At the transition-state theory on RPBE with r2SCAN+rVV10's prefactor level, an isolated In adatom at the A step of stepped Al(111) (square microfacet) (remark: the same calculation in r2SCAN+rVV10 missed its lab check on barriers) shows a hop frequency per pathway along the bottom of the step at 25 °C of 3.2e+09 s⁻¹, a hop frequency per pathway along the bottom of the step at 100 °C of 1.2e+10 s⁻¹ and a hop frequency per pathway along the bottom of the step at 250 °C of 5.2e+10 s⁻¹.